Task: estimate the DFT (r2SCAN) result for Cu₂Ac₂O₅ (C2/m, #12).
Answer: average electron effective mass 6.10 m_e

Q: What does r²SCAN+U+rVV10 give for TiTl₂LiBr₆ (C2/m, #12)?
A: The average electron effective mass is 4.60 m_e.

Task: estimate the r²SCAN+rVV10 result for C₁₆H₁₂N₂O₄S (P-1, #2).
Answer: average electron effective mass 2.20 m_e

Q: What does r²SCAN+U give for Fe₄CoBi₅O₁₅ (P1, #1)?
A: The average electron effective mass is 25.00 m_e.

Q: What does r²SCAN+rVV10 give for CaBi₂O₇B₂ (Pnma, #62)?
A: The average electron effective mass is 0.58 m_e.

Q: What does r²SCAN+U give for FeZnRb₆O₅ (Cm, #8)?
A: The average electron effective mass is 0.52 m_e.

Q: What does r²SCAN+U give for FeSb₄O₁₂ (P1, #1)?
A: The average electron effective mass is 32.00 m_e.

Task: estimate the r²SCAN+rVV10 result for K2CdNpSe4 (P2/m).
Answer: average electron effective mass 14.00 m_e